* intermetallic ScPt2 (C2/m, No. 12): r²SCAN reflectance at 450 nm 49 %, reflectance at 550 nm 51 %, reflectance at 633 nm 53 %, reflectance at 650 nm 53 %
* AlCrAsO6 (P-31c, No. 163): r2SCAN+U reflectance at 450 nm 11 %, reflectance at 550 nm 8 %, reflectance at 633 nm 9 %, reflectance at 650 nm 10 %
* AgAuZn3 (Pnma): r²SCAN reflectance at 450 nm 70 %, reflectance at 550 nm 75 %, reflectance at 633 nm 78 %, reflectance at 650 nm 79 %
* Sc3PtN (scandium platinum nitride) (Pm-3m, No. 221): r²SCAN reflectance at 450 nm 38 %, reflectance at 550 nm 39 %, reflectance at 633 nm 33 %, reflectance at 650 nm 30 %
* NpOSe (P4/nmm, No. 129): r²SCAN reflectance at 450 nm 32 %, reflectance at 550 nm 34 %, reflectance at 633 nm 34 %, reflectance at 650 nm 33 %
* intermetallic Pd12Cu3Au (P4/mmm, No. 123): r²SCAN reflectance at 450 nm 64 %, reflectance at 550 nm 67 %, reflectance at 633 nm 69 %, reflectance at 650 nm 69 %
* intermetallic CaMgAuAl (Cmc21, No. 36): r²SCAN reflectance at 450 nm 58 %, reflectance at 550 nm 53 %, reflectance at 633 nm 51 %, reflectance at 650 nm 51 %
* intermetallic Fe2Co (Cmmm, No. 65): r²SCAN reflectance at 450 nm 51 %, reflectance at 550 nm 53 %, reflectance at 633 nm 54 %, reflectance at 650 nm 54 %